First-principles data

Within PBEsol ΔSCF on r²SCAN+rVV10 geometries, a surface In atom (bonded to 5 O, and to O of the adsorbate; 1.4 Å below the adsorbate-free surface's top heavy atom; one of 2 alike) beside the adsorbed product of the step O-H* + Ti(OiPr)4 → O-Ti(OiPr)3* + iPrOH on hydroxylated (111) surface of bixbyite-type In2O3 with a bridging OH coverage of 3.4 nm⁻² (coverage 0.56 per nm²) (remark: its lab check passed, but had no case like this; the product may have lower forms) is found to have a core-level In 3d5/2 binding-energy shift (relative to the substrate's own line) of 0.16 eV.